Simulation summary

Crystal; Space group; Case; Functional; Remark; Result
Ag1 C4 N4 Pt1; Cmcm; on the lattice of NiAgC4N4; r2SCAN+D3(BJ); -; "mean nearest-neighbour distance 1.312 angstrom; average distance from the Pt site to its 4 nearest neighbors 1.930 angstrom"
wurtzite GaN; P63mc; +3% shear strain between [0001] and [1-100]; r2SCAN meta-GGA; -; "mean nearest-neighbour distance 1.945 angstrom; shortest Ga–neighbor distance in the first coordination shell 1.944 angstrom; maximum first-shell Ga–neighbour separation r_max 1.956 angstrom"
Hf1 Ti2; P-62m; on the lattice of HfZr2; r2SCAN meta-GGA; -; "mean nearest-neighbour distance 3.112 angstrom; average distance from the Ti site to its 12 nearest neighbors 3.192 angstrom"
Cl6 Cs2 Pb1 Sr1; Fm-3m; on the lattice of Cs2SrCdCl6; HSE06 hybrid DFT; -; "mean nearest-neighbour distance 2.963 angstrom; average distance from the Pb site to its 6 nearest neighbors 2.751 angstrom"
C1 Mg2 Sc6; Fm-3m; on the lattice of Mg2Sc6O; r2SCAN meta-GGA; -; "mean nearest-neighbour distance 2.455 angstrom; average distance from the C site to its 6 nearest neighbors 2.236 angstrom"
Mn1 O1; R3m; on the lattice of CoO; DFT (PBEsol); -; "mean nearest-neighbour distance 1.843 angstrom; average distance from the Mn site to its 4 nearest neighbors 1.900 angstrom"
Cl5 O1 Rb2 W1; I4mm; +1.5% uniaxial strain along [001], other dimensions held; r2SCAN meta-GGA; -; "mean nearest-neighbour distance 2.502 angstrom; shortest O–neighbor distance in the first coordination shell 1.705 angstrom; maximum first-shell O–neighbour separation r_max 1.705 angstrom"
Au1 Ge1 Te4; C2/m; +2.4% biaxial strain in the (010) plane, other dimensions held; DFT (PBEsol); -; mean nearest-neighbour distance 2.836 angstrom
Cu2 Ni1 Sc3; P4/mmm; on the lattice of Sc3NiZn2; r2SCAN meta-GGA; -; "mean nearest-neighbour distance 2.820 angstrom; average distance from the Cu site to its 14 nearest neighbors 3.033 angstrom"
K2CuIrH6; P-3m1; +1% biaxial strain in the (0001) plane, other dimensions held; HSE06 hybrid DFT; -; "mean nearest-neighbour distance 1.957 angstrom; shortest Ir–neighbor distance in the first coordination shell 1.682 angstrom; maximum first-shell Ir–neighbour separation r_max 1.682 angstrom"
Cu1 Nb2; P4/nmm; on the lattice of Nb2Au; r2SCAN meta-GGA; -; "mean nearest-neighbour distance 2.816 angstrom; average distance from the Cu site to its 14 nearest neighbors 2.977 angstrom"
Cd1 F6 Mg1 Rb2; Fm-3m; +2.25% biaxial strain in the (001) plane, other dimensions held; r2SCAN meta-GGA; -; "mean nearest-neighbour distance 2.245 angstrom; shortest F–neighbor distance in the first coordination shell 2.001 angstrom; maximum first-shell F–neighbour separation r_max 2.275 angstrom"
C2 P1 Sb1 Y4; P-6m2; on the lattice of Sc4C2SbP; r2SCAN meta-GGA; -; "mean nearest-neighbour distance 2.478 angstrom; average distance from the Y site to its 3 nearest neighbors 2.368 angstrom"
Cd1 Mg2 O3; Pmmm; on the lattice of Mg2ZnO3; r2SCAN meta-GGA; -; "mean nearest-neighbour distance 2.063 angstrom; average distance from the Cd site to its 6 nearest neighbors 2.163 angstrom"
Ag1 Cl3 Mg1; R-3; +3% biaxial strain in the (0001) plane; r2SCAN meta-GGA; doubtful: the cell's symmetry or starting geometry may have kept it from a lower structure; "mean nearest-neighbour distance 2.530 angstrom; shortest Cl–neighbor distance in the first coordination shell 2.529 angstrom; maximum first-shell Cl–neighbour separation r_max 2.537 angstrom"
Cs2 I4 Se1; I4/mmm; on the lattice of Cs2TeI4; HSE06 hybrid DFT; -; "mean nearest-neighbour distance 3.155 angstrom; average distance from the Se site to its 4 nearest neighbors 2.811 angstrom"
Li2Be2PSb; P4mm; on the lattice of Li2Be2PAs; r2SCAN meta-GGA; -; "mean nearest-neighbour distance 2.358 angstrom; average distance from the Sb site to its 4 nearest neighbors 2.429 angstrom"
Cu1 Te4 Zn3; P-43m; +2% biaxial strain in the (110) plane, other dimensions held; r2SCAN meta-GGA; -; "mean nearest-neighbour distance 2.621 angstrom; shortest Te–neighbor distance in the first coordination shell 2.591 angstrom; maximum first-shell Te–neighbour separation r_max 2.674 angstrom"
Ca1 La2 Te3; P-3m1; +5.4% shear strain between [0001] and [1-100]; r2SCAN meta-GGA; -; "mean nearest-neighbour distance 3.108 angstrom; shortest La–neighbor distance in the first coordination shell 3.131 angstrom; maximum first-shell La–neighbour separation r_max 3.362 angstrom"
As1 Se1; C2/m; on the lattice of AuSe; rVV10; -; "mean nearest-neighbour distance 2.910 angstrom; mean first-shell distance at the As site 2.910 angstrom"
B1 Pd2; Pnnm; +2% uniaxial strain along [001], other dimensions held; r2SCAN meta-GGA; -; "mean nearest-neighbour distance 2.127 angstrom; shortest Pd–neighbor distance in the first coordination shell 2.127 angstrom; maximum first-shell Pd–neighbour separation r_max 2.139 angstrom"
ordered Zr2Ge0.5Si0.5; I422; -4.5% biaxial strain in the (100) plane, other dimensions held; r2SCAN meta-GGA; -; "mean nearest-neighbour distance 2.686 angstrom; shortest Si–neighbor distance in the first coordination shell 2.556 angstrom; maximum first-shell Si–neighbour separation r_max 2.785 angstrom"
HfTa2Zr3N6; P-6m2; on the lattice of HfTa2Nb3N6; r2SCAN meta-GGA; -; "mean nearest-neighbour distance 2.197 angstrom; average distance from the Zr site to its 6 nearest neighbors 2.239 angstrom"
Mg1 O3 Zn2; I4/mmm; +1.6% biaxial strain in the (001) plane, other dimensions held; r2SCAN meta-GGA; -; "mean nearest-neighbour distance 2.120 angstrom; shortest Zn–neighbor distance in the first coordination shell 2.131 angstrom; maximum first-shell Zn–neighbour separation r_max 2.161 angstrom"